Calculations on InAl2Sb3 (space group Cc) with strained cells' stresses (r2SCAN+rVV10) yield an AMSET input longitudinal modulus of 92 GPa.

With strained cells' stresses (r2SCAN+rVV10), we obtain for chalcopyrite SnMgSb₂ (temperature: 600, bands: hse06, carriers: holes, doping: 19) an AMSET input longitudinal modulus of 66 GPa.

With strained cells' stresses (r2SCAN+rVV10), we obtain for rhombohedral Sn₃Co₄LaSb₉ (space group #146) (temperature: 300, bands: hse06, carriers: electrons, doping: 19) an AMSET input longitudinal modulus of 186 GPa.

Calculations on AgScTe2 (space group P63mc) (temperature: 900, bands: hse06, carriers: electrons, doping: 19) with strained cells' stresses (r2SCAN) yield an AMSET input longitudinal modulus of 73 GPa.